DFT results

| Crystal | System | Method | Remark | log10 of the reactive sticking probability at 300 °C, assuming no blocking by the layer |
|---|---|---|---|---|
| the reaction Ir(cod)(Cp)* → Ir(Cp)* + cod* on Ir(111) precovered with 5.6 CO per nm² | 1.61 nm² cell, cod: 1,5-cyclooctadiene | harmonic transition-state theory on RPBE//rev-vdW-DF2 | the barrier may be too high, as the path starts above the reactants' lowest state; DFT didn't follow the whole path; may be too fast, as any rise to the separated fragments isn't counted | -39.3 |
| the reaction Mo(CH2CHCH2)Cp(CO)2* → MoCp(CO)2* + CH2CHCH2* on Mo(110) precovered with 9.1 CO per nm² | 1.75 nm² cell | harmonic transition-state theory on rev-vdW-DF2 | this method missed its lab check on clean surfaces' barriers; the barrier may be far too high, as the path may not begin at the reactant's lowest pose; any barrier to entering the layer is left out; may be too fast, as any rise to the separated fragments isn't counted | 0.0 |